Computed values

| Compound | Symmetry | System | Method | Remark | ⁶⁹Ga quadrupole coupling constant [MHz] | Voronoi atomic spin population ρ [electrons] |
|---|---|---|---|---|---|---|
| wurtzite gallium(III) nitride | - | cadmium–zinc complex (Cd_Ga–Zn_Ga), charge 0, spin 1, about C1 symmetry, nucleus: Ga with 4 N at 1.90 to 1.95 Å, 3.36 Å from the atom with the most spin | DD-PBE0 on HSE06 geometries | - | 15.9 | -0.004 |
| indium gallium zinc oxide | P2/m | rhenium atom occupying a gallium lattice site, Ga and Zn ordered in rows, charge +1, spin 3/2, about C1 symmetry, nucleus: Ga with 4 O at 1.88 to 1.92 Å, 3.18 Å from the atom with the most spin | r2SCAN on HSE06 geometries | - | -11.5 | 0.015 |
| β-Ga2O3 | C2/m | F on O's site next to Ti on Ga's site, charge +1, spin 1/2, on the O site with 3 Ga at a mean 1.91 Å and the Ga site with 6 O at a mean 2.00 Å, about C1 symmetry, nucleus: Ga with 4 O at 1.83 to 1.88 Å, 3.45 Å from the atom with the most spin | r2SCAN on HSE06 geometries | - | 18.2 | 0.002 |
| alpha-aluminium oxide | - | carbon–gallium complex (C_O–Ga_Al), charge +1, spin 1/2, about C1 symmetry, nucleus: Ga with 5 O at 1.89 to 2.11 Å and 1 C at 2.01 Å, part of the defect, 2.01 Å from the atom with the most spin | r2SCAN on HSE06 geometries | this charge is never the stable one | -27.5 | 0.026 |
| wurtzite zinc(II) oxide | P63mc | copper–gallium complex (Cu_Zn–Ga_Zn), charge +1, spin 1/2, about C1 symmetry, nucleus: Ga with 4 O at 1.84 to 1.87 Å, part of the defect, 3.37 Å from the atom with the most spin | DD-PBE0 on HSE06 geometries | - | -7.44 | 0.000 |